DFT results

We ran HSE06 hybrid DFT on the scandium tungsten boride Sc₂WB₆ (space group P6/mmm) and found that its DOS within ~0.2 eV of EF is 0.096 states/eV per atom.

We ran r2SCAN meta-GGA on the zirconium vanadium tungsten silicide ZrVWSi₆ (space group Fmm2) and found that its DOS within ~0.2 eV of EF is 0.240 states/eV per atom.

When Ba2MgIn3 (space group Cm) (-0.75% biaxial strain in the (001) plane) is calculated with DFT (PBEsol), the DOS within ~0.2 eV of EF is 0.574 states/eV per atom, the strain energy Es is 0.733 meV atom⁻¹ and the average in-plane normal stress (+ tensile, − compressive) is -0.545 GPa.

When TaAu2Al (space group P63/mmc) is calculated with WC+SOC, the DOS within ~0.2 eV of EF is 0.540 states/eV per atom.

We ran HSE03 on Ir₂LaB₂N (space group I4/mmm) (uniaxial strain ∥ [001]: +1.6%, transverse dimensions constant) and found that its DOS within ~0.2 eV of EF is 0.120 states/eV per atom, its strain energy Es is 3.656 meV atom⁻¹ and its uniaxial stress (tension positive) is 5.829 GPa.

We ran DFT-LDA on the V-Ni compound VNi (space group P4/mmm) and found that its DOS within ~0.2 eV of EF is 0.876 states/eV per atom and its average Fermi velocity is 3.846 10⁵ m/s.

When ZnLiAu₄Cd₂Ba₂ (space group C222) is calculated with DFT-LDA (remark: doubtful), the DOS within ~0.2 eV of EF is 0.428 states/eV per atom.

When Pt2AgZn (space group Pmm2) is calculated with HSE06 hybrid DFT, the DOS within ~0.2 eV of EF is 0.276 states/eV per atom and the average Fermi velocity is 9.394 10⁵ m/s.

We ran r2SCAN meta-GGA on the Sr-Mg-Zn-Ga compound SrMgZnGa₂ (space group I-4m2) (pressure: 3 GPa) and found that its DOS within ~0.2 eV of EF is 0.379 states/eV per atom.

We ran HSE06 hybrid DFT on the Pd-Zn-Cu compound Pd₅Zn₂Cu (space group I4/mmm) (at the lattice parameters of Pd₅Au₂Cu) (remark: doubtful) and found that its DOS within ~0.2 eV of EF is 0.488 states/eV per atom.

We ran TM on WTi₃C₂As₂ (space group P3m1) and found that its DOS within ~0.2 eV of EF is 0.220 states/eV per atom.

When the W-Ru compound WRu (space group Pmma) (at the lattice parameters of WPt) is calculated with DFT (PBEsol), the DOS within ~0.2 eV of EF is 1.237 states/eV per atom and the average Fermi velocity is 3.478 10⁵ m/s.